Simulation summary

At the DFT (PBEsol) level, tetragonal CuYOS (P4/nmm, no. 129) (at 5 GPa) shows a minimum optical phonon frequency ω$_{min}$ at the Γ point (imaginary modes negative) of 74.58 cm⁻¹, an average high-frequency dielectric constant of 7.502, an orientationally averaged refractive index in the long-wavelength limit of 2.739 and a signed birefringence (n$_{ε}$ − n$_{ω}$) of -0.230.

At the MACE-MPA-0+D3(BJ) (machine-learned potential) level, CaCdOTe (P63mc) shows a minimum optical phonon frequency ω$_{min}$ at the Γ point (imaginary modes negative) of 38.18 cm⁻¹.

According to DFT (r2SCAN), Ba2LuPO6 (Fm-3m) has a minimum optical phonon frequency ω$_{min}$ at the Γ point (imaginary modes negative) of 139.8 cm⁻¹, an average high-frequency dielectric constant of 4.162, an orientationally averaged refractive index in the long-wavelength limit of 2.040 and a signed birefringence (n$_{ε}$ − n$_{ω}$) of 0.000.

At the hybrid DFT (HSE06) level, cubic V$_{2}$RbCsN$_{4}$ (F$\bar{4}$3m, no. 216) (+2% uniaxial strain along [110]) shows a minimum optical phonon frequency ω$_{min}$ at the Γ point (imaginary modes negative) of 69.61 cm⁻¹.

At the HISS level, orthorhombic Ir$_{2}$MoTi$_{3}$ (Cmmm, no. 65) shows a minimum optical phonon frequency ω$_{min}$ at the Γ point (imaginary modes negative) of 124.5 cm⁻¹.

At the PET-OMat-S (machine-learned potential) level, monoclinic ZrInAgSe$_{3}$ (P2$_{1}$/m, no. 11) shows a minimum optical phonon frequency ω$_{min}$ at the Γ point (imaginary modes negative) of 26.89 cm⁻¹.

At the SevenNet-l3i5 (machine-learned potential) level, rhombohedral Zn$_{5}$Cu (R32, no. 155) (remark: doubtful: it relaxed to a cell whose proportions differ from the given one's by over 8%) shows a minimum optical phonon frequency ω$_{min}$ at the Γ point (imaginary modes negative) of 61.98 cm⁻¹.

According to DFT (PBEsol), monoclinic PbSrBa$_{2}$Se$_{4}$ (P2/m, no. 10) (+2.25% biaxial strain in the (001) plane, other dimensions held) has a minimum optical phonon frequency ω$_{min}$ at the Γ point (imaginary modes negative) of 29.64 cm⁻¹, an average high-frequency dielectric constant of 6.773 and an orientationally averaged refractive index in the long-wavelength limit of 2.603.

According to DFT (r2SCAN), tetragonal B$_{2}$NP (P$\bar{4}$m2, no. 115) has a minimum optical phonon frequency ω$_{min}$ at the Γ point (imaginary modes negative) of 427.5 cm⁻¹, a κ$_{l}$,avg (300 K) of 93.35 W m-1 K-1, a basal-plane (⊥ c) lattice thermal conductivity at T = 300 K of 94.35 W m-1 K-1, a phonon thermal conductivity along the c-axis at 300 K of 91.36 W m-1 K-1 and an average lattice thermal conductivity of the isotopically pure crystal at 300 K of 99.00 W m-1 K-1.

At the PET-OMAD-S (machine-learned potential) level, tetragonal AlSn$_{2}$MgSr (I$\bar{4}$m2, no. 119) shows a minimum optical phonon frequency ω$_{min}$ at the Γ point (imaginary modes negative) of 67.83 cm⁻¹.

According to PET-OMAD-S (machine-learned potential), rhombohedral ZnHg$_{3}$MgTe$_{5}$ (R3m, no. 160) has a minimum optical phonon frequency ω$_{min}$ at the Γ point (imaginary modes negative) of 12.59 cm⁻¹.

According to DFT (r2SCAN), rhombohedral AlGa$_{3}$PAs$_{3}$ (R3m, no. 160) (-1.2% biaxial strain in the (11-20) plane) has a minimum optical phonon frequency ω$_{min}$ at the Γ point (imaginary modes negative) of 53.13 cm⁻¹.

At the DFT (PBEsol) level, orthorhombic AlIn$_{5}$N$_{6}$ (Pmm2, no. 25) shows a minimum optical phonon frequency ω$_{min}$ at the Γ point (imaginary modes negative) of 65.93 cm⁻¹.

According to hybrid DFT (HSE06), orthorhombic Cu$_{2}$Pd$_{3}$Ge (Cmmm, no. 65) (-3% uniaxial strain along [010], other dimensions held) has a minimum optical phonon frequency ω$_{min}$ at the Γ point (imaginary modes negative) of 93.41 cm⁻¹.

At the rev-vdW-DF2 level, tetragonal SiS2 (I-42d) shows a minimum optical phonon frequency ω$_{min}$ at the Γ point (imaginary modes negative) of 125.4 cm⁻¹, a κ$_{l}$,avg (300 K) of 12.05 W m-1 K-1, a basal-plane (⊥ c) lattice thermal conductivity at T = 300 K of 10.51 W m-1 K-1, a phonon thermal conductivity along the c-axis at 300 K of 15.15 W m-1 K-1 and an average lattice thermal conductivity of the isotopically pure crystal at 300 K of 12.27 W m-1 K-1.

According to PET-OMAD-S (machine-learned potential), rhombohedral Ge$_{5}$Si$_{3}$ (R3m, no. 160) (+2.4% uniaxial strain along [11-20], other dimensions held) has a minimum optical phonon frequency ω$_{min}$ at the Γ point (imaginary modes negative) of 54.72 cm⁻¹.